Relaxed structures from a DFT study of interstitial H near the interface of SiO2 on Si0.5Ge0.5(001) strained to Si

They can include metastable forms and reference structures, such as a clean host or a free molecule. Learned potentials proposed many of the starting structures, and made any amorphous part.

A periodic cell (Ge44H7O69Si89, charge -1), relaxed in r2SCAN:
209
Lattice="10.8886 0 0 0 10.8886 0 0.5626 0.159 30.5215" pbc="T T T"
O 2.867 8.129 0.139
O 8.377 2.638 0.254
Si 4.389 4.107 0.607
Si 1.693 7.052 0.575
Si 3.943 9.292 0.613
Si 1.307 1.211 0.69
Si 7.282 1.503 0.743
Si 9.135 9.07 0.747
Si 9.442 3.758 0.836
Si 7.497 7.321 0.761
Si 2.804 5.366 1.859
Ge 5.621 8.207 1.944
Ge 5.716 2.764 2.029
Si 8.307 5.469 1.996
Ge 0.141 8.2 1.956
Si 2.811 10.854 1.985
Si 8.281 10.795 2.113
Ge 0.113 2.616 2.167
Ge 4.205 6.74 3.301
Ge 4.216 1.363 3.351
Si 1.537 4.065 3.393
Ge 9.713 6.767 3.426
Si 1.493 9.53 3.418
Ge 9.626 1.244 3.549
Si 7.013 4.129 3.461
Si 6.881 9.534 3.484
Si 2.881 8.158 4.737
Si 2.894 2.748 4.786
Si 8.327 2.746 4.846
Ge 5.56 5.413 4.827
Si 8.312 8.175 4.794
Ge 0.177 5.38 4.851
Ge 0.153 10.791 4.922
Ge 5.534 10.882 4.869
Ge 1.554 1.367 6.223
Ge 6.97 1.382 6.245
Si 4.2 4.069 6.237
Ge 1.575 6.805 6.214
Ge 6.979 6.808 6.221
Si 4.16 9.495 6.218
Si 9.668 4.051 6.255
Si 9.619 9.472 6.271
Si 2.879 5.414 7.644
Si 8.31 5.398 7.62
Ge 0.16 8.163 7.644
Ge 5.586 8.202 7.635
Si 2.849 10.843 7.628
Si 8.3 10.858 7.644
Ge 0.168 2.733 7.667
Ge 5.598 2.765 7.659
Ge 4.193 1.35 9.016
Ge 9.66 6.759 9.032
Ge 9.643 1.343 9.071
Si 1.557 4.076 9.057
Si 6.995 4.092 9.066
Ge 4.214 6.802 9.066
Si 1.521 9.524 9.053
Si 6.959 9.543 9.054
Si 2.905 2.744 10.446
Si 8.315 8.168 10.395
Si 8.32 2.757 10.481
Ge 5.619 5.418 10.483
Ge 11.048 5.384 10.46
Si 2.868 8.209 10.46
Ge 11.039 10.844 10.486
Ge 5.567 10.89 10.453
Si 9.609 9.479 11.823
Ge 1.582 1.364 11.86
Ge 6.924 1.409 11.883
Si 4.234 4.071 11.877
Si 9.68 4.072 11.895
Ge 1.553 6.783 11.858
Ge 7.024 6.823 11.877
Si 4.186 9.573 11.867
Ge 10.974 8.123 13.225
Ge 5.606 8.253 13.215
Si 8.233 10.81 13.174
Ge 11.103 2.745 13.273
Si 2.931 5.42 13.267
Si 8.361 5.429 13.298
Si 2.887 10.899 13.334
Ge 5.575 2.801 13.391
Ge 9.634 1.254 14.484
Ge 4.298 6.848 14.641
Si 1.484 9.45 14.565
Si 1.62 4.093 14.682
Si 6.931 9.557 14.685
Si 7.035 4.167 14.753
Ge 9.656 6.793 14.785
Ge 4.188 1.403 14.852
Si 8.408 2.668 15.936
Si 10.957 10.736 15.858
Si 2.837 8.176 15.975
Ge 11.151 5.404 16.12
Si 8.27 8.253 16.098
Ge 5.848 5.73 16.155
Ge 5.632 10.891 16.208
Si 3.052 3.012 16.26
O 1.096 0.91 16.568
Si 10.093 3.614 17.247
Si 7.349 1.201 17.408
Si 4.276 4.617 17.412
Si 1.864 6.604 17.417
Si 3.997 9.593 17.398
Si 9.46 9.777 17.365
Si 0.813 2.007 17.732
O 2.308 2.662 17.733
Ge 6.973 7.213 17.816
O 3.098 5.651 17.93
O 8.441 10.96 17.902
H 3.056 10.561 18.03
H 9.63 3.997 18.59
O 6.885 2.101 18.674
O 5.069 4.022 18.697
O 1.169 7.268 18.726
O 10.043 8.999 18.68
O 11.212 1.198 19.042
Si 5.37 8.582 18.962
Si 6.411 3.467 19.42
O 7.624 4.546 19.44
O 9.661 6.441 19.401
Si 10.677 7.707 19.447
Si 8.076 6.102 19.711
O 5.955 9.935 19.71
O 4.861 7.588 20.156
Si 10.949 1.286 20.642
O 6.01 3.046 20.898
O 11.052 8.19 20.939
O 9.359 1.281 21.018
O 0.765 2.657 21.093
O 4.605 0.919 21.18
O 7.875 6.524 21.249
Si 5.599 10.543 21.185
O 0.698 10.825 21.285
O 3.35 3.154 21.439
H 5.932 5.322 21.533
Si 4.765 2.439 21.715
O 7.007 0.134 21.809
Si 4.598 7.825 21.765
O 1.607 5.045 21.891
Si 10.894 9.485 21.898
Si 1.855 3.431 22.003
O 3.064 7.346 22.016
O 4.775 9.425 22.002
Si 8.569 0.335 22.097
O 9.31 9.783 22.076
Si 6.839 6.025 22.525
Si 2.361 6.141 22.821
O 5.609 7.149 22.793
O 5.202 2.546 23.267
O 7.073 4.533 23.339
O 0.692 9.193 23.32
O 1.612 2.838 23.484
O 8.716 0.997 23.558
O 3.503 5.295 23.606
O 7.792 6.825 23.762
O 1.361 6.734 23.937
Si 6.207 3.479 24.16
H 2.013 3.263 24.25
Si 0.629 8.067 24.478
O 10.018 7.706 24.849
Si 8.066 1.165 25.021
O 7.113 2.463 25.05
Si 3.9 5.104 25.148
Si 8.545 7.106 25.113
O 5.27 4.284 25.226
O 7.225 10.709 25.406
O 2.677 4.212 25.771
O 1.367 8.644 25.786
O 4.01 6.533 25.88
O 9.307 1.402 26.043
O 8.731 5.732 26.005
O 7.882 8.227 26.134
O 5.392 8.821 26.237
Si 6.884 9.465 26.393
H 2.853 10.591 26.425
O 0.764 2.633 26.675
Si 4.528 7.636 26.937
Si 2.151 9.42 26.957
Si 2.042 3.533 27.087
Si 10.152 2.2 27.153
O 9.376 3.578 27.528
Si 8.989 5.164 27.479
O 3.232 8.366 27.593
O 3.173 2.607 27.782
O 5.353 4.13 27.933
O 6.941 10.117 27.902
O 5.415 6.823 28.042
O 1.653 4.718 28.11
O 1.101 9.931 28.09
O 10.217 6.004 28.175
O 5.413 1.422 28.251
O 10.347 1.158 28.394
O 7.643 5.361 28.361
Si 4.608 2.802 28.494
Si 6.055 5.441 28.598
Si 6.193 0.186 28.965
Si 0.601 5.504 29.042
Si 11.011 10.736 29.085
O 9.9 9.711 29.692
O 1.423 6.697 29.772
O 5.126 10.181 29.808
H 7.756 7.257 29.854
O 7.276 0.869 29.957
O 4.423 3.106 30.086
O 10.92 4.463 30.133
H 2.428 2.24 30.178
O 5.769 5.362 30.207
O 0.917 0.297 30.423
